Task: estimate the rev-vdW-DF2 result for La2GaAl2Ge (space group P-6m2).
Answer: bulk modulus 69 GPa

Task: estimate the PET-OMat-S (machine-learned potential) result for CuGaSn (space group Fmmm).
Answer: bulk modulus 72 GPa

Q: What does MACE-MPA-0 (machine-learned potential) give for orthorhombic Zr4NiCu (space group Cmmm)?
A: The bulk modulus is 116 GPa.

Task: estimate the EAM (force field) result for FePtNi2 (space group P4/mmm).
Answer: bulk modulus 192 GPa

Task: estimate the MACE-MPA-0+D3(BJ) (machine-learned potential) result for monoclinic Mg2Zn3Se3TeS (space group Cm).
Answer: bulk modulus 55 GPa

Task: estimate the MACE-MPA-0 (machine-learned potential) result for hexagonal Ru5Pt (space group P-6m2).
Answer: bulk modulus 323 GPa

Task: estimate the GFN1-xTB (tight binding) result for orthorhombic Si2Ge3C (space group Imm2).
Answer: bulk modulus 90 GPa

Task: estimate the PBEsol result for orthorhombic TiMoAl2 (space group Imm2).
Answer: bulk modulus 147 GPa

Q: What does PBEsol give for cubic Pb2AlTaO6 (space group Fm-3m)?
A: The bulk modulus is 188 GPa.

Q: What does PBEsol give for monoclinic Ti2Al3 (space group C2/m)?
A: The bulk modulus is 113 GPa.

Task: estimate the PET-OMAD-S (machine-learned potential) result for SrPtP2 (space group P2/m).
Answer: bulk modulus 76 GPa

Q: What does PBEsol give for tetragonal NaAu2Cl3 (space group I4/mmm)?
A: The bulk modulus is 24 GPa.